Simulation summary

With rev-vdW-DF2, we obtain for the reaction SiH3* → SiH2* + H* on Ir(111) (remark: this method missed its lab check; no saddle was found on the path) an energy of the proposed path's top above the adsorbed reactant of 0.00 eV.